Compound; Space group; Case; Method; Remark; top zone-centre optical mode [cm⁻¹]
trigonal S2 Se4 Sn3; P3m1; +0.5% strain applied along the [0001] axis; r2SCAN+D3(BJ); without LO-TO splitting; 325
cubic Mg1 Ru4 Zr1; F-43m; in the MgZrCo4 lattice; PET-OMat-S (machine-learned potential); without LO-TO splitting; 469
rhombohedral Hf1 S6 Sn2; R-3; at a pressure of 0.5 GPa; HSE06+D3(BJ); without LO-TO splitting; 345
CsCl-type RhIn; Pm-3m; +1.6% biaxial strain in the (110) plane; PET-OMat-S (machine-learned potential); without LO-TO splitting; 170
orthorhombic Ru1 V5; Cmmm; -; PBEsol; without LO-TO splitting; 310
monoclinic As1 Ga1 In3 P3; Cm; under biaxial strain of -2.4% in the (001) plane; HSE06; without LO-TO splitting; 372
tetragonal Bi2 La1 Li1; P4/nmm; -; PBEsol; without LO-TO splitting; 354
tetragonal Ag2 O4 P1 Tl1; I-42m; -; SevenNet-l3i5+D3(BJ) (machine-learned potential); without LO-TO splitting; 915
trigonal In1 N3 Sc2; P-3m1; at a pressure of 2 GPa; PBEsol; without LO-TO splitting; 624
As4S5; P21; on the lattice of P4S5; PET-OMAD-S+D3(BJ) (machine-learned potential); without LO-TO splitting; 389
tetragonal Al1 Fe6 Ga1 Si4; I4/mmm; +1.5% strain applied along the [001] axis; r2SCAN; without LO-TO splitting; 442
orthorhombic Li2 O3 Sn1; Cmmm; +2.4% strain applied along the [100] axis; LDA; without LO-TO splitting; 632
cubic Al1 Li1 Rh2; Fm-3m; -; r2SCAN; without LO-TO splitting; 458
tetragonal Ga1 Ir1 Mg1; I4mm; -; HSE06; without LO-TO splitting; 329
ZnHg4Se2Te3; I-4m2; -; PET-MAD-S 1.6 (machine-learned potential); without LO-TO splitting; 182
monoclinic As1 Bi2 Sb1 Sc4; P2/m; -; r2SCAN; without LO-TO splitting; 256